Compound  Case  Method  Remark  net Rh loading per cycle at T = 100 °C [atoms/nm²]  net Rh loading per cycle at T = 200 °C [atoms/nm²]
thermal ALD of Rh on Rh(111) from Rh(acac)(cod), then CH3CH2I, then H2  doses: 10 Pa for 2 s then 100 Pa for 10 s then 100 Pa for 10 s, with 5 s purges, acac: acetylacetonate, cod: 1,5-cyclooctadiene  a mean-field microkinetic model on r2SCAN+rVV10//rev-vdW-DF2 (worse than guessing on published processes)  this model missed its lab check; the model has no sink for the precursor's carbon, so any that stays limits growth; the slab's lower magnetic state isn't used; no growth of Rh; that may be false, as this functional puts deposition too far uphill  0.00  0.00